Task: estimate the PET-OMAD-S (machine-learned potential) result for monoclinic SnLa4Te4 in C2/m, no. 12.
Answer: formation energy -1.2 eV atom⁻¹

Task: estimate the hybrid DFT (HSE06) result for Ag2CdGeS3Te in Cm.
Answer: formation energy -0.4 eV atom⁻¹

Task: estimate the TM result for rhombohedral W2PtTe3Se3 in R3, no. 146 (remark: doubtful: it includes the strain energy of another functional's geometry).
Answer: formation energy 0.0 eV atom⁻¹

Task: estimate the PET-OMAD-S (machine-learned potential) result for tetragonal Au3Sc2Y in P4/mmm, no. 123.
Answer: formation energy -0.8 eV atom⁻¹

Task: estimate the RPA@r2SCAN result for trigonal ordered In0.25Al0.75P in P3m1, no. 156.
Answer: formation energy -0.7 eV atom⁻¹

Q: What does DFT (r2SCAN) give for NaBSe2 in I-42d?
A: The formation energy is -0.6 eV atom⁻¹.

Task: estimate the WC result for orthorhombic SnSrSe2 in Pmc2_1, no. 26.
Answer: formation energy -1.3 eV atom⁻¹

Task: estimate the vdW-DF2 result for Al4N3P in Cm (remark: doubtful: it includes the strain energy of another functional's geometry).
Answer: formation energy -1.3 eV atom⁻¹

Task: estimate the hybrid DFT (HSE06) result for monoclinic Ca2SrTe3 in C2/c, no. 15.
Answer: formation energy -1.9 eV atom⁻¹

Q: What does revTPSS give for trigonal Bi4Cu2Mg2Ba3 in P-3m1, no. 164 (remark: doubtful: it includes the strain energy of another functional's geometry)?
A: The formation energy is -0.6 eV atom⁻¹.

Q: What does MS-B86bl give for monoclinic PdCuCo10 in Cm, no. 8 (remark: doubtful: it includes the strain energy of another functional's geometry)?
A: The formation energy is 0.0 eV atom⁻¹.

Task: estimate the DFT (LDA) result for trigonal CdLaCsCl6 in P312, no. 149 (remark: doubtful: it includes the strain energy of another functional's geometry).
Answer: formation energy -2.0 eV atom⁻¹

Task: estimate the vdW-DF-C09 result for orthorhombic NiIrFeTa in Pmmm, no. 47 (remark: doubtful: it includes the strain energy of another functional's geometry).
Answer: formation energy -0.4 eV atom⁻¹

Q: What does LAK give for orthorhombic GaLaO3 in Imma, no. 74 (remark: doubtful: it includes the strain energy of another functional's geometry)?
A: The formation energy is -3.1 eV atom⁻¹.

Task: estimate the SOGGA result for Hf2ZnAl in Pmmm.
Answer: formation energy -0.3 eV atom⁻¹

Task: estimate the DFT (r2SCAN) result for tetragonal Ag3Mn2 in I4/mmm, no. 139 (remark: not the ground state).
Answer: formation energy 0.0 eV atom⁻¹

Task: estimate the hybrid DFT (HSE06) result for orthorhombic Al5CuFeLa in Imm2, no. 44.
Answer: formation energy -0.2 eV atom⁻¹

Task: estimate the DFT (r2SCAN) result for Cu2NCl in P-6m2 (remark: doubtful: it includes the strain energy of another functional's geometry).
Answer: formation energy 0.4 eV atom⁻¹

Q: What does BLYP give for monoclinic Pb2Se3 in C2/c, no. 15 (remark: doubtful: it includes the strain energy of another functional's geometry)?
A: The formation energy is -0.3 eV atom⁻¹.

Task: estimate the PET-OMAD-S (machine-learned potential) result for orthorhombic GeSSe in I2_12_12_1, no. 24.
Answer: formation energy -0.3 eV atom⁻¹

Q: What does DFT (r2SCAN) give for BaSrAl4Te4Se4 in C222?
A: The formation energy is -1.3 eV atom⁻¹.

Q: What does hybrid DFT (HSE06) give for tetragonal PdYSb2 in P4/nmm, no. 129?
A: The formation energy is -1.0 eV atom⁻¹.

Task: estimate the DFT (r2SCAN) result for La2CoPt3Ge4 in P-4m2 (spins ferromagnetic) (remark: doubtful: it includes the strain energy of another functional's geometry).
Answer: formation energy -0.9 eV atom⁻¹

Task: estimate the MACE-MPA-0 (machine-learned potential) result for trigonal Cu2MgCaP2 in P-3m1, no. 164.
Answer: formation energy -0.6 eV atom⁻¹

Q: What does DFT (PBEsol) give for LaCu2BiO2Se2 in Cmm2?
A: The formation energy is -1.4 eV atom⁻¹.

Task: estimate the AM05 result for Zr2AgNiCu2In2 in P-4m2 (remark: doubtful: it includes the strain energy of another functional's geometry).
Answer: formation energy -0.3 eV atom⁻¹

Task: estimate the DFT (LDA) result for Mn5Au in Cmmm (remark: doubtful: it includes the strain energy of another functional's geometry).
Answer: formation energy 0.6 eV atom⁻¹

Task: estimate the N12 result for tetragonal NbZrBa2O6 in P4/mmm, no. 123.
Answer: formation energy -3.0 eV atom⁻¹

Q: What does DFT (r2SCAN) give for monoclinic InIrCa2O6 in C2/m, no. 12?
A: The formation energy is -2.1 eV atom⁻¹.

Q: What does MACE-MPA-0 (machine-learned potential) give for cubic AlYLaMg in P-43m, no. 215?
A: The formation energy is -0.3 eV atom⁻¹.

Q: What does DFT (PBEsol) give for monoclinic Al2Ag3Cu3Ni2 in Pm, no. 6?
A: The formation energy is 0.1 eV atom⁻¹.

Q: What does DFT (LDA) give for tetragonal PbPd5Sb in P4/mmm, no. 123?
A: The formation energy is -0.3 eV atom⁻¹.